Calculated properties

[transition-state theory on HSE06-D3(BJ)//r2SCAN+rVV10] amorphous SiO₂ with 4.1×10¹⁴ OH/cm², reaction O-H* + Hf(OtBu)4 → O-Hf(OtBu)3* + tBuOH (Hf(OtBu)4 = tetrakis(tert-butoxo)hafnium) at a full inhibitor layer of butylphosphonic acid (bound by BuPO3H2 + OH* → PC4H10O3* + H2O; 3.4 per nm²), 10 Pa gas pressure, 1.45 nm² cell (remark: not checked against measurements; crowded by its periodic images; from a constrained structure, not a true saddle; one patch of a glass that a learned potential made; other bonds change too; the final products' energy is unknown; the slab has a lower form; with estimated vibrations): log10 of the site-normalized net reaction rate in s⁻¹ at 150 °C, with competing channels neglected = -85.0, log10 of the site-normalized net reaction rate in s⁻¹ at 250 °C, with competing channels neglected = -70.4, log10 of the site-normalized net reaction rate in s⁻¹ at 350 °C, with competing channels neglected = -60.4